Simulation summary

Compound, Space group, Method, Result
Ti₇LiCs₃O₁₆, No. 1, r²SCAN, electron DOS mass m_de 8.9 m₀; effective density of states at the conduction band edge at 300 K 6.7e+20 per cm³; energy offset of the second conduction band from the first 0.03 eV; effective mass of a hole (m*_h) 1.3 m₀; hole density-of-states effective mass 2.5 m₀; hole effective density of states (Nv) at 300 K 1e+20 per cm³
Na2TlCrF8, Cmmm, r2SCAN+U, electron DOS mass m_de 1.1 m₀; effective density of states at the conduction band edge at 300 K 2.8e+19 per cm³; energy of the next same-spin conduction band above the lowest conduction band 0.16 eV; effective mass of a hole (m*_h) 42 m₀; hole density-of-states effective mass 15 m₀; hole effective density of states (Nv) at 300 K 1.4e+21 per cm³